We ran transition-state theory on r2SCAN+rVV10 on H2 adsorbed on TiN(111), with a full layer of O in the places of the next N, and H on one O in three, carrying the product of O-H* + Ru(acac)2(CO)2 → O-Ru(acac)(CO)2* + Hacac (1.62 nm² cell) (remark: not checked against measurements; the precursor's own reaction is doubtful) and found that its log10 of the frequency factor for molecular desorption in s⁻¹ at 250 °C is 12.6, its log10 k_des (k_des in s⁻¹) for desorption of the intact molecule at 150 °C is 12.9, its log10 k_des (k_des in s⁻¹) for desorption of the intact molecule at 250 °C is 12.9, its log10 k_des (k_des in s⁻¹) for desorption of the intact molecule at 350 °C is 12.8 and its log10 k_des (k_des in s⁻¹) for desorption of the intact molecule at 450 °C is 12.8. We ran transition-state theory on r2SCAN+rVV10 on H2 adsorbed on amorphous HfO2 with 6.7 OH per nm² after the reaction O-H* + CoCp2 → O-Co(C5H5)* + CpH (1.19 nm² surface unit cell) (remark: not checked against measurements; one patch of a glass that a learned potential made; the precursor's own reaction is doubtful; the reference surface relaxed to a lower form) and found that its log10 of the frequency factor for molecular desorption in s⁻¹ at 250 °C is 12.5, its log10 k_des (k_des in s⁻¹) for desorption of the intact molecule at 150 °C is 12.7, its log10 k_des (k_des in s⁻¹) for desorption of the intact molecule at 250 °C is 12.7, its log10 k_des (k_des in s⁻¹) for desorption of the intact molecule at 350 °C is 12.6 and its log10 k_des (k_des in s⁻¹) for desorption of the intact molecule at 450 °C is 12.6. When tricarbonyl(trimethylenemethane)ruthenium adsorbed on a full inhibitor layer of pivalic acid (bound by tBuCOOH → C5H9O2* + ½ H2; 3.4 per nm²), less one molecule per cell, on Cu(111) (clean surface) (1.48 nm² surface unit cell) is calculated with transition-state theory on r2SCAN+rVV10 (remark: not checked against measurements; the inhibitors move aside, over an unknown barrier; with estimated vibrations), the log10 of the frequency factor for molecular desorption in s⁻¹ at 250 °C is 18.1, the log10 k_des (k_des in s⁻¹) for desorption of the intact molecule at 150 °C is 4.2, the log10 k_des (k_des in s⁻¹) for desorption of the intact molecule at 250 °C is 6.9 and the log10 k_des (k_des in s⁻¹) for desorption of the intact molecule at 350 °C is 8.6. We ran transition-state theory on r2SCAN+rVV10 on H2 adsorbed on amorphous MoO3 with 4.1 OH per nm² (a model of molybdenum's native oxide), carrying the product of O-H* + Ru(acac)3 → O-Ru(acac)2* + Hacac (1.46 nm² surface unit cell) (remark: not checked against measurements; one patch of a glass that a learned potential made; the precursor's own reaction is doubtful) and found that its log10 of the frequency factor for molecular desorption in s⁻¹ at 250 °C is 12.4, its log10 k_des (k_des in s⁻¹) for desorption of the intact molecule at 150 °C is 12.6, its log10 k_des (k_des in s⁻¹) for desorption of the intact molecule at 250 °C is 12.6, its log10 k_des (k_des in s⁻¹) for desorption of the intact molecule at 350 °C is 12.5 and its log10 k_des (k_des in s⁻¹) for desorption of the intact molecule at 450 °C is 12.5. When HfCl4 adsorbed on a full inhibitor layer of trimethoxy(propyl)silane (bound by Si(nPr)(OMe)3 → SiC6H15O3* + ½ H2; 1.8 per nm²) on Pt(111) (clean surface) (1.67 nm² surface unit cell) is calculated with transition-state theory on r2SCAN+rVV10 (remark: not checked against measurements; with estimated vibrations), the log10 of the frequency factor for molecular desorption in s⁻¹ at 250 °C is 17.2, the log10 k_des (k_des in s⁻¹) for desorption of the intact molecule at 150 °C is 1.5, the log10 k_des (k_des in s⁻¹) for desorption of the intact molecule at 250 °C is 4.5 and the log10 k_des (k_des in s⁻¹) for desorption of the intact molecule at 350 °C is 6.5. We ran transition-state theory on r2SCAN+rVV10 on HfCl4 adsorbed on a full inhibitor layer of bis(dimethylamino)dimethylsilane (bound by SiMe2(NMe2)2 → SiC4H12N* + C2H6N*; 1.3 per nm²), less one molecule per cell, on bare cubic-phase TaN(100) with a distortion (1.54 nm² surface unit cell) (remark: not checked against measurements; its electronic state is in doubt; the ideal slab's distortion is peculiar to this cell; with estimated vibrations) and found that its log10 of the frequency factor for molecular desorption in s⁻¹ at 250 °C is 18.0. We ran transition-state theory on r2SCAN+rVV10 on H2 adsorbed on AlN(0001), with NH2 on three in four of the top Al atoms and NH3 on the rest, carrying the product of Mo(cht)(CO)3 → Mo(cht)(CO)2* + CO (1.00 nm² surface unit cell) (remark: not checked against measurements; the polar slab has an unscreened field) and found that its log10 of the frequency factor for molecular desorption in s⁻¹ at 250 °C is 12.4, its log10 k_des (k_des in s⁻¹) for desorption of the intact molecule at 150 °C is 12.4, its log10 k_des (k_des in s⁻¹) for desorption of the intact molecule at 250 °C is 12.4, its log10 k_des (k_des in s⁻¹) for desorption of the intact molecule at 350 °C is 12.4 and its log10 k_des (k_des in s⁻¹) for desorption of the intact molecule at 450 °C is 12.4. We ran transition-state theory on r2SCAN+rVV10 on tris(tert-butoxy)(hydroxy)silane adsorbed on a full inhibitor layer of (dimethylamino)trimethylsilane (bound by SiMe3(NMe2) → SiC5H14N* + ½ H2; 1.9 per nm²) on Ru(0001) (clean surface) (1.57 nm² surface unit cell) (remark: not checked against measurements; with estimated vibrations) and found that its log10 of the frequency factor for molecular desorption in s⁻¹ at 250 °C is 19.7. We ran transition-state theory on r2SCAN+rVV10 on H2 adsorbed on hydroxylated monoclinic ZrO2(-111), with 4.5 bridging OH per nm², carrying the product of O-H* + RuCpEt(CO)2 → O-RuEt(CO)2* + CpH (1.33 nm² surface unit cell) (remark: not checked against measurements; the reference surface relaxed to a lower form) and found that its log10 of the frequency factor for molecular desorption in s⁻¹ at 250 °C is 12.6, its log10 k_des (k_des in s⁻¹) for desorption of the intact molecule at 150 °C is 12.7, its log10 k_des (k_des in s⁻¹) for desorption of the intact molecule at 250 °C is 12.7, its log10 k_des (k_des in s⁻¹) for desorption of the intact molecule at 350 °C is 12.6 and its log10 k_des (k_des in s⁻¹) for desorption of the intact molecule at 450 °C is 12.6. When HfCl4 adsorbed on a full inhibitor layer of bis(dimethylamino)dimethylsilane (bound by SiMe2(NMe2)2 + H* → SiC4H12N* + C2H7N; 2.1 per nm²) on amorphous SiO2 with 4.1 OH/nm² (1.45 nm² surface unit cell) is calculated with transition-state theory on r2SCAN+rVV10 (remark: not checked against measurements; one patch of a glass that a learned potential made; the slab has a lower form; with estimated vibrations), the log10 of the frequency factor for molecular desorption in s⁻¹ at 250 °C is 17.4. We ran transition-state theory on r2SCAN+rVV10 on H2 adsorbed on product state of O-H* + MoCp2H2 → O-MoH(C5H5)2* + H2 on a-TiO2 at 4.1 OH nm⁻² (1.46 nm² surface unit cell) (remark: not checked against measurements; one patch of a glass that a learned potential made) and found that its log10 of the frequency factor for molecular desorption in s⁻¹ at 250 °C is 12.3, its log10 k_des (k_des in s⁻¹) for desorption of the intact molecule at 150 °C is 12.3, its log10 k_des (k_des in s⁻¹) for desorption of the intact molecule at 250 °C is 12.4, its log10 k_des (k_des in s⁻¹) for desorption of the intact molecule at 350 °C is 12.3 and its log10 k_des (k_des in s⁻¹) for desorption of the intact molecule at 450 °C is 12.3. When MoO2Cl2 adsorbed on a full inhibitor layer of butanethiol (bound by BuSH → C4H9S* + H*; 4.4 per nm²) on bare NiSi(010), in the setting Pnma, whose b is the shortest axis (1.13 nm² cell) is calculated with transition-state theory on r2SCAN+rVV10 (remark: not checked against measurements; the slab has a lower form; with estimated vibrations), the log10 of the frequency factor for molecular desorption in s⁻¹ at 400 °C is 16.4. When MoCl5 adsorbed on a full inhibitor layer of ethanol (bound by EtOH + OH* → C2H5O* + H2O; 4.7 per nm²), less one molecule per cell, on amorphous Ta2O5 with 4.7 OH/nm² (1.27 nm² surface unit cell) is calculated with transition-state theory on r2SCAN+rVV10 (remark: not checked against measurements; it binds more strongly between the inhibitors; one patch of a glass that a learned potential made; rates may be too high at low temperature; the slab has a lower form; with estimated vibrations), the log10 of the frequency factor for molecular desorption in s⁻¹ at 400 °C is 16.3, the log10 k_des (k_des in s⁻¹) for desorption of the intact molecule at 250 °C is 5.6, the log10 k_des (k_des in s⁻¹) for desorption of the intact molecule at 400 °C is 8.0 and the log10 k_des (k_des in s⁻¹) for desorption of the intact molecule at 550 °C is 9.5.